DFT results

crystal  case  functional  In-P distance (bond to the leaving group) [Å]
the intermediate in the aqueous cleavage of the In-P bond of In(OH)2(H2O)-PH2 (a cluster model of InP) by OH⁻  4 further explicit waters, etchant at 1 mol/L, hydrolysis; at this point: with the bond broken and no new group other than water on the metal  B3LYP-D4/C-PCM  4.360